monoclinic ZrO2 [P21/c], Zn on Zr's site, charge -2, no free-carrier scattering, 1e20 defects/cm³, 300 K, relaxation-time approximation / HSE06 (partly with r2SCAN force constants) + T-matrix and Boltzmann transport (remark: the same calculation in r2SCAN missed its lab check on dopants that give free carriers; the defect's scattering is probably a little low; the host's anharmonic force constants fit less well than usual) / Λ_ph at 50% cumulative κ_ph 17 nm
the reaction Ni(acac)2(g) + CH3CH(CH3)OH(g) → Ni(s) + 2 Hacac(g) + CH3C(CH3)O(g), Hacac: acetylacetone (enol), acac: acetylacetonate / optB88-vdW//rev-vdW-DF2 (remark: this method missed its lab check, putting depositions too far uphill) / ΔE_elec of reaction 0.36 eV / free energy of reaction, ΔG_r, at 200 °C and a partial pressure of 1 bar for each gas -0.75 eV / free energy of reaction, ΔG_r, at 300 °C and a partial pressure of 1 bar for each gas -0.95 eV / free energy of reaction, ΔG_r, at 400 °C and a partial pressure of 1 bar for each gas -1.14 eV
amorphous SiO2 with 4.1 OH/nm², band of the O-C stretch of CH3 bonded to O (one mode per cell) at the reacting site after the step O-H* + SiMe3(OMe) → O-SiMe2(OMe)* + CH4, simulation cell of 1.5 nm² / r2SCAN+rVV10 (remark: not checked against measurements; one small patch, and a learned potential made the glass; the product may have lower forms) / infrared intensity per cell for polarization perpendicular to the surface 5.1 km/mol
Mo(110) with half a monolayer of O adsorbed at three-fold hollows in a (2×1) pattern, Cl atom (in Cl4W; bonded to W, and to Mo of the surface) of reacted WCl5 (split into Cl4W (on Mo and O) and Cl (on Mo)), adsorbed at an areal density of 0.89/nm² / PBEsol ΔSCF on r2SCAN+rVV10 geometries (remark: its lab check passed, but had no case like this; other products may be lower) / Cl 2p3/2 binding energy (referenced to the Fermi level, calibrated to one measured line) 198.97 eV